Calculated properties

Compound	System	Functional	Ga–O distance (center to ligand) [Å]	θ(O–Ga–O) [°]
gaseous Ga(OEt)2⁺	singlet, cation of: diethoxogallium	ωB97X-D3(BJ)	1.720	180